Simulation summary

HISS+SOC run on PtSrO3 in Cmcm, (110) face, 12.2 Å slab finished: CBM depth below vacuum = 3.7 eV
DFT-LDA run on Ag2SrS2 in P-3m1, (0001) face, 6.9 Å slab finished: CBM depth below vacuum = 4.1 eV
DFT-LDA run on barium aluminum sulfide in P4/nbm, (100) face, 15.3 Å slab finished: CBM depth below vacuum = 3.1 eV
HISS run on Al3LaO6 in C2/c, (001) face, 5.4 Å slab finished: CBM depth below vacuum = 1.2 eV
DFT-LDA run on BiCaO2I in I4mm, (100) face, 8.0 Å slab finished: CBM depth below vacuum = 3.4 eV
HSE run on Ga5As2Sb3 in I-4m2, (100) face, 6.3 Å slab finished: CBM depth below vacuum = 4.5 eV
r²SCAN run on LiKO in Cmce, (001) face, 12.8 Å slab finished: CBM depth below vacuum = 1.8 eV
r²SCAN run on ZnHgMg2S4 in I-42m, (100) face, 5.7 Å slab finished: CBM depth below vacuum = 3.7 eV
HSEsol run on Al2GaPSb2 in Cm, (010) face, 4.2 Å slab finished: CBM depth below vacuum = 3.6 eV
optB88-vdW run on AlLuMgO4 in R3m, (11-20) face, 8.4 Å slab finished: CBM depth below vacuum = 2.1 eV
mBEEF run on ZrNa2Se3 in C2/m, (010) face, 17.9 Å slab finished: CBM depth below vacuum = 4.6 eV
r2SCAN+D3(BJ)-ATM run on GaInSe3 in Cc, (010) face, 6.0 Å slab finished: CBM depth below vacuum = 4.2 eV
HISS+SOC run on Cd3S2Te in P3m1, (11-20) face, 6.4 Å slab finished: CBM depth below vacuum = 3.6 eV
HSE12 run on Pb4S2SeTe in R-3m, (10-10) face, 6.2 Å slab finished: CBM depth below vacuum = 4.0 eV
GGA-PBEsol run on GaInSSe in Pmn2_1, (100) face, 7.8 Å slab finished: CBM depth below vacuum = 4.7 eV
HISS+SOC run on PbTe2 in Pnnm, (001) face, 9.5 Å slab finished: CBM depth below vacuum = 4.1 eV
vdW-DF-C09 run on In3PAs2 in Imm2, (100) face, 6.4 Å slab finished: CBM depth below vacuum = 4.5 eV
r2SCAN+D3(BJ)-ATM+SOC run on Mo3S2Se3Te in Cm, sheet, 2 layers thick (remark: doubtful) finished: CBM depth below vacuum = 3.7 eV
sX-LDA run on lead hexafluorozirconate in Cmme, (110) face, 15.6 Å slab finished: CBM depth below vacuum = 3.3 eV
r2SCAN+SOC run on CdRb2SbH in P2_1/m, (010) face, 4.7 Å slab finished: CBM depth below vacuum = 1.2 eV
MS2 run on VPtSe4, P substituting for Se (site 3 of 4) in a sheet, 12.5% P finished: CBM depth below vacuum = 4.8 eV
r²SCAN run on Cu2Ag2TeO6 in C2/m, (010) face, 8.8 Å slab (remark: not the ground state) finished: CBM depth below vacuum = 4.9 eV
GGA-PBEsol run on MgY2GeO6 in R-3, (11-20) surface, 8.1 Å film finished: CBM depth below vacuum = 3.0 eV
r²SCAN run on LaCa2SbO6 in P2_1/c, (001) face, 12.3 Å slab (remark: doubtful: the cells may differ in a second way, such as a distortion that only some of them made, so their differences needn't come from the stated change) finished: CBM depth below vacuum = 1.2 eV
r²SCAN run on AcOH in F-43m, (110) face, 4.1 Å slab finished: CBM depth below vacuum = 0.8 eV
PBEsol+D3(BJ) run on TlPbRbBr6 in P312, (11-20) face, 3.8 Å slab finished: CBM depth below vacuum = 4.4 eV
rVV10 run on Na2H6PtO6 in P-3, sheet, 2 layers finished: CBM depth below vacuum = 2.3 eV
HSE run on CrNaK2H6 in Fm-3m, (110) face, 11.4 Å slab finished: CBM depth below vacuum = 1.9 eV
HSE run on Cd2MgTe3 in Cmc2_1, (110) face, 13.5 Å slab finished: CBM depth below vacuum = 3.5 eV
HSE run on Mo2STe3, substitutional selenium impurity at the tellurium site (site 2 of 3) in a sheet, 1 out of 18 (remark: doubtful) finished: CBM depth below vacuum = 4.1 eV
DFT-LDA run on Ca2PbBr6, sheet finished: CBM depth below vacuum = 3.8 eV
MGGAC run on ThSe2Cl2 in C2/m, sheet, 3 layers thick finished: CBM depth below vacuum = 4.4 eV